First-principles data

- monoclinic HfO2 in P21/c, C on O's site, in its lowest form at each charge: DD-r2SCAN (remark: the supercell may bias an open shell's anisotropy; not checked against measurements) lowest principal value of the elastic dipole tensor for q = +1, EF = E_VBM (positive = expansive) -0.4 eV, median eigenvalue of Pij for q = +1 and EF = Ev (positive = lattice expansion) 2.8 eV, largest principal value of the elastic dipole tensor in charge state +1 with the Fermi level at the VBM (positive for lattice expansion) 10.3 eV
- AlN, substitutional yttrium on the aluminum site, most favourable atomic arrangement for each defect charge: HSE06 (remark: not checked against measurements) lowest principal value of the elastic dipole tensor for q = +1, EF = E_VBM (positive = expansive) 14.0 eV, median eigenvalue of Pij for q = +1 and EF = Ev (positive = lattice expansion) 15.1 eV, largest principal value of the elastic dipole tensor in charge state +1 with the Fermi level at the VBM (positive for lattice expansion) 19.0 eV
- α-quartz O2Si in #154, substitutional arsenic on the silicon site complexed with substitutional nitrogen on the oxygen site, most favourable atomic arrangement for each defect charge: HSE06 (remark: not checked against measurements) P_min (q = 0), lowest principal value of the elastic dipole tensor Pij (P > 0 for expansion) -2.2 eV, second-largest principal component of the elastic dipole tensor for charge state 0 (positive if the defect expands the lattice) -0.9 eV, largest eigenvalue of the defect force-dipole tensor at charge 0 (positive when the defect expands the lattice) 2.2 eV
- Si, interstitial tantalum, most favourable atomic arrangement for each defect charge: DD-r2SCAN P_min (q = 0), lowest principal value of the elastic dipole tensor Pij (P > 0 for expansion) 3.5 eV, second-largest principal component of the elastic dipole tensor for charge state 0 (positive if the defect expands the lattice) 3.5 eV, largest eigenvalue of the defect force-dipole tensor at charge 0 (positive when the defect expands the lattice) 5.0 eV
- β-N4Si3 in #176, interstitial boron, most stable configuration on the diffusion path: HSE06 (remark: not checked against measurements) lowest principal value of the elastic dipole tensor for q = +1, EF = E_VBM (positive = expansive) 3.7 eV, median eigenvalue of Pij for q = +1 and EF = Ev (positive = lattice expansion) 5.7 eV, largest principal value of the elastic dipole tensor in charge state +1 with the Fermi level at the VBM (positive for lattice expansion) 21.1 eV
- sapphire (Al2O3), substitutional sulfur on the oxygen site complexed with an oxygen vacancy defect, most stable configuration on the diffusion path: PBEsol (remark: a rival form or path lies close; not checked against measurements) lowest principal value of the elastic dipole tensor for q = +2, EF = E_VBM (positive = expansive) 10.3 eV, median eigenvalue of Pij for q = +2 and EF = Ev (positive = lattice expansion) 20.3 eV, largest principal value of the elastic dipole tensor in charge state +2 with the Fermi level at the VBM (positive for lattice expansion) 38.6 eV
- sinoite (N2OSi2), substitutional fluorine on the oxygen site complexed with a silicon vacancy defect, most favourable atomic arrangement for each defect charge: DD-r2SCAN (remark: the supercell may bias an open shell's anisotropy; not checked against measurements) lowest principal value of the elastic dipole tensor for q = -2, EF = E_VBM (positive = expansive) 3.4 eV, median eigenvalue of Pij for q = -2 and EF = Ev (positive = lattice expansion) 8.3 eV, largest principal value of the elastic dipole tensor in charge state -2 with the Fermi level at the VBM (positive for lattice expansion) 12.5 eV
- GaInO4Zn in #10, substitutional silicon on the gallium site complexed with the oxygen self-interstitial, ordered cation arrangement, most stable geometry at each charge q: DD-r2SCAN (remark: not checked against measurements) lowest principal value of the elastic dipole tensor for q = +1, EF = E_VBM (positive = expansive) -1.6 eV, median eigenvalue of Pij for q = +1 and EF = Ev (positive = lattice expansion) 2.8 eV, largest principal value of the elastic dipole tensor in charge state +1 with the Fermi level at the VBM (positive for lattice expansion) 14.0 eV
- bixbyite In2O3 in #206, substitutional zirconium on the indium site, most favourable atomic arrangement for each defect charge: HSE06 (remark: not checked against measurements) lowest principal value of the elastic dipole tensor for q = +1, EF = E_VBM (positive = expansive) -1.3 eV, median eigenvalue of Pij for q = +1 and EF = Ev (positive = lattice expansion) -0.6 eV, largest principal value of the elastic dipole tensor in charge state +1 with the Fermi level at the VBM (positive for lattice expansion) -0.1 eV
- monoclinic ZrO2 in P21/c, vacancy of O, in its lowest form at each charge: r2SCAN (remark: not checked against measurements) P_min (q = 0), lowest principal value of the elastic dipole tensor Pij (P > 0 for expansion) -2.3 eV, second-largest principal component of the elastic dipole tensor for charge state 0 (positive if the defect expands the lattice) -0.2 eV, largest eigenvalue of the defect force-dipole tensor at charge 0 (positive when the defect expands the lattice) 0.0 eV
- 4H-CSi in #186, substitutional scandium on the silicon site, most favourable atomic arrangement for each defect charge: r2SCAN (remark: not checked against measurements) P_min (q = 0), lowest principal value of the elastic dipole tensor Pij (P > 0 for expansion) 9.7 eV, second-largest principal component of the elastic dipole tensor for charge state 0 (positive if the defect expands the lattice) 14.2 eV, largest eigenvalue of the defect force-dipole tensor at charge 0 (positive when the defect expands the lattice) 15.5 eV
- wurtzite GaN in P63mc, interstitial Cl, in the lowest form on its migration path: r2SCAN (remark: a rival form or path lies close; not checked against measurements) lowest principal value of the elastic dipole tensor for q = -1, EF = E_VBM (positive = expansive) 16.8 eV, median eigenvalue of Pij for q = -1 and EF = Ev (positive = lattice expansion) 16.8 eV, largest principal value of the elastic dipole tensor in charge state -1 with the Fermi level at the VBM (positive for lattice expansion) 45.4 eV